DFT results

Calculations on ordered K0.5Na0.5AuSe (Amm2, no. 38) with r²SCAN yield a length of lattice vector a of 6.544 Å, a b lattice parameter of 6.196 Å and a lattice constant c of 8.287 Å.
Calculations on a platinum-on-nickel substitution in MoNi2 (P6/mmm, no. 191) (1/24 substitution) with GGA-PBEsol yield a length of lattice vector a of 4.069 Å, a lattice constant c of 2.512 Å, an average distance from the dopant site to its 11 nearest neighbors of 2.600 Å and a per-atom volume change ΔV/V_0 of 1.252 %.
With r²SCAN, we obtain for ordered Hf2Ge0.5Si0.5 (P4/mcc, no. 124) a length of lattice vector a of 6.579 Å and a lattice constant c of 5.228 Å.
Calculations on Al substituting for Pb in pyrite-type PbO2 (Pa-3) (1 in 16) with r²SCAN yield a length of lattice vector a of 5.319 Å, an average distance from the dopant site to its 6 nearest neighbors of 1.957 Å and a per-atom volume change ΔV/V_0 of -2.635 %.